{"compound": "amorphous Ga-Zn oxide (Ga:Zn = 1:5)", "system": "O atom (bonded to 4 Zn; 2.80 Å from the defect) at interstitial H (charge +1; as a hydroxyl; nearest metals Zn at 2.4 Å, Zn at 2.5 Å, Zn at 2.6 Å, Zn at 2.8 Å and Zn at 2.8 Å)", "method": "HSE06 on r2SCAN geometries", "remark": "such values missed their lab check; a learned potential made the glass", "¹⁷O C_Q [MHz]": 2.05}